intermetallic Au$_3$Ag$_3$In$_2$ (P3m1), (11$\bar{2}$0) facet, 7.4 Å thick layer by HLE17 -> D(E) averaged from about 0.2 eV below to about 0.2 eV above E$_F$ 0.309 states/eV per atom